{"compound": "Ba7In2Se6F8", "space_group": "C2/m", "system": "neutral In vacancy defect, In-rich growth conditions", "method": "r²SCAN", "unrelaxed formation energy [eV]": 4.94, "change of net moment [μB]": 1}
{"compound": "LaPdAsO", "space_group": "P4/nmm", "system": "(100) slab, LaPdAsO termination above LaPdAsO", "method": "r²SCAN", "work function [eV]": 3.64}
{"compound": "theta-Al2O3", "space_group": "C2/m", "system": "Ga on Al's site next to Ga on Al's site", "method": "r²SCAN", "remark": "some electrons of Ga_Al–Ga_Al(-2) may be the host's own; the host may rearrange around Ga_Al–Ga_Al(-2)", "transition level above valence band (0/-2) [eV]": 5.65}
{"compound": "CaO2", "space_group": "I4/mmm", "system": "(001) surface, ending in O over Ca", "method": "r²SCAN", "outer atoms move out from slab middle (O) [Å]": 0.01}
{"compound": "Ca2Pt2Ga3Sn", "space_group": "Cm", "system": "(001) slab, Ga termination above Pt", "method": "r²SCAN", "work function [eV]": 4.20}
{"compound": "LaPt2Si2", "space_group": "P4/nmm", "system": "neutral Si vacancy defect, Wyckoff position 2b (0.75, 0.25, 0.5), in the Si-rich limit", "method": "r²SCAN", "unrelaxed formation energy [eV]": 1.80, "change of net moment [μB]": 0.0}
{"compound": "MgBeSe2", "space_group": "I-42d", "system": "substitutional N on the Se site", "method": "r²SCAN with HSE06 band edges", "remark": "further charges may be stable", "emission width at 300 K (electron capture at charge 0) [eV]": 0.53}
{"compound": "orthorhombic LaTaO4", "system": "O vacancy defect, crystallographic site 4a located at 0, 0.09, 0.58", "method": "DD-RSH-CAM", "remark": "further charges may be stable; The perfect crystal gains by a distortion that a defect or a carrier set off in the larger supercell, so it is probably unstable at 0 K, and these numbers are for the undistorted form", "zero phonon line (hole capture at charge +1) [eV]": 4.82, "relaxation energy (hole capture at charge +1) [eV]": 1.20, "mean phonon energy (hole capture at charge +1) [meV]": 58, "lower bound on the Huang Rhys factor (hole capture at charge +1)": 20.6, "classical barrier to nonradiative capture (hole capture at charge +1) [eV]": 2.74, "emission peak if radiative (hole capture at charge +1) [eV]": 3.62}
{"compound": "BiO(IO3)", "space_group": "Pca21", "system": "O interstitial", "method": "DD-RSH-CAM", "transition level above valence band (+2/+1) [eV]": 0.81, "transition level below conduction band (+2/+1) [eV]": 3.42, "transition level above valence band (+1/0) [eV]": 1.67, "transition level below conduction band (+1/0) [eV]": 2.55, "transition level above valence band (0/-2) [eV]": 2.38, "transition level below conduction band (0/-2) [eV]": 1.85}
{"compound": "AlAs", "system": "H_i diffusion, zinc-blende, q = -1", "method": "RPA+ on HSE06's orbitals", "migration barrier (in all three dimensions) [eV]": 1.31}
{"compound": "BaYAgTe3", "space_group": "Cmcm", "system": "Zr on Y's site", "method": "r²SCAN+rVV10 with HSE06 band edges", "remark": "further charges may be stable", "unpaired electrons (charge +1)": 0.00, "unpaired electrons (charge 0)": 1}
{"compound": "hexagonal Ta2N", "space_group": "P-31m", "system": "single sulfur impurity atom", "method": "r²SCAN", "remark": "it replaces N", "heat of solution at saturation [eV]": 2.44, "change of volume [Å³ per solute atom]": 11.0}
{"compound": "tetragonal Ru2Sn3", "system": "(001) slab, half a layer of RuSn2 termination above Ru", "method": "r²SCAN", "tensile surface stress averaged over directions [N/m]": 0.7}
{"compound": "SrAl4O7", "space_group": "C2/c", "system": "Sr vacancy", "method": "r²SCAN with HSE06 band edges", "remark": "further charges may be stable", "zero phonon line (electron capture at charge -1) [eV]": 3.99, "relaxation energy (electron capture at charge -1) [eV]": 1.12, "mean phonon energy (electron capture at charge -1) [meV]": 78, "lower bound on the Huang Rhys factor (electron capture at charge -1)": 14.4, "classical barrier to nonradiative capture (electron capture at charge -1) [eV]": 1.84, "emission peak if radiative (electron capture at charge -1) [eV]": 2.87}
{"compound": "monoclinic InSe", "system": "substitutional Sb on the Se site", "method": "HSE", "transition level above valence band (+3/+1) [eV]": 0.12, "transition level below conduction band (+3/+1) [eV]": 1.45, "transition level above valence band (+1/-1) [eV]": 0.42, "transition level below conduction band (+1/-1) [eV]": 1.16}
{"compound": "Sc4Co7Ge6", "space_group": "Im-3m", "system": "(110) slab, Sc2CoGe2 termination above 2 Co", "method": "r²SCAN", "work function [eV]": 3.64}
{"compound": "SrNb5Se8", "space_group": "C2/m", "system": "(100) slab, 1.5 Se (out of 2 Se) termination above Nb", "method": "r²SCAN", "work function [eV]": 5.26}
{"compound": "Mn0.75Hf0.25CoGe", "space_group": "Pnma", "system": "random solid solution", "method": "r²SCAN", "mean sizes of spin moments in atomic spheres (Hf) [μB]": 0.11, "mean sizes of spin moments in atomic spheres (Mn) [μB]": 3.66, "mean sizes of spin moments in atomic spheres (Co) [μB]": 0.75, "mean sizes of spin moments in atomic spheres (Ge) [μB]": 0.06}
{"compound": "beta-Si3N4", "system": "Si–O complex (Si_N–O_N)", "method": "HSE", "remark": "shallow levels aren't counted", "highest stable charge [e]": 2}
{"compound": "wurtzite GaN", "space_group": "P63mc", "system": "substitutional C on the Ga site", "method": "HSE", "transition level above valence band (+2/+1) [eV]": 0.16, "transition level below conduction band (+2/+1) [eV]": 3.04}
{"compound": "Zn3Al5", "space_group": "P4/mmm", "system": "(100) surface, ending in Al (out of Zn2Al2) over 2 Al (out of ZnAl3), ZnAl2 (out of Zn2Al2) and ZnAl3 and, on the other side, ending in Zn (out of Zn2Al2) over ZnAl (out of ZnAl3), Zn2Al (out of Zn2Al2) and ZnAl3", "method": "r²SCAN", "mean surface energy [J/m²]": 0.97, "mean tensile surface stress averaged over directions [N/m]": 1.7}
{"compound": "Li4UO5", "space_group": "I4/m", "system": "Mg on Li's site, in the growth that favours it most", "method": "r²SCAN with HSE06 band edges", "formation energy with Fermi level in mid gap [eV]": -0.47}
{"compound": "Ni0.75Fe0.25MoO4", "space_group": "P2/c", "system": "random solid solution", "method": "HSE", "calculated band gap [eV]": 1.47}
{"compound": "BaZr2F11", "space_group": "Ibam", "system": "(010) slab, half a layer of BaF termination above 2 F", "method": "r²SCAN", "outer atoms move out from slab middle (F) [Å]": -0.17, "outer atoms move out from slab middle (Ba) [Å]": -0.41}
{"compound": "Ni0.25Fe0.75Ta2O6", "space_group": "P42/mnm", "system": "random solid solution", "method": "r²SCAN+U", "mixing energy [meV/atom]": 0.5, "interaction parameter [eV per shared site]": 0.022, "density [g/cm³]": 8.22, "volume above Vegard's law [%]": 0.0}
{"compound": "Cu3MgFe2O8", "space_group": "R-3m", "method": "r²SCAN", "magnetic moment [μB/atom]": 0.36}
{"compound": "Sc2Te3", "space_group": "Immm", "system": "(001) slab, half a layer of Te termination above Sc, from the bulk band edges", "method": "r²SCAN+rVV10", "electron affinity [eV]": 5.19}
{"compound": "HfMo2O8", "space_group": "P-31c", "system": "Mo antisite on the Hf site, crystallographic site 2b, atomic coordinates (0, 0, 0)", "method": "r²SCAN+rVV10 with HSE06 band edges", "emission width at 300 K (electron capture at charge +2) [eV]": 0.57}
{"compound": "In3GaSb4", "space_group": "P-43m", "system": "(110) surface, ending in InGaSb2 over Sb, from the bulk band edges", "method": "HSE", "ionization potential [eV]": 4.85}
{"compound": "rock-salt MgS", "space_group": "Fm-3m", "system": "Sc on Mg's site", "method": "r²SCAN with HSE06 band edges", "remark": "further charges may be stable", "unpaired electrons (charge +1)": 0.00, "unpaired electrons (charge 0)": 1}
{"compound": "BaSr2GaO4F", "space_group": "I4/mcm", "system": "substitutional N on the O site", "method": "r²SCAN with HSE06 band edges", "emission width at 300 K (electron capture at charge 0) [eV]": 0.60}
{"compound": "DyCu2Ge2", "space_group": "I4/mmm", "system": "(101) slab, half a layer of Dy termination above Cu", "method": "r²SCAN", "work function [eV]": 3.28}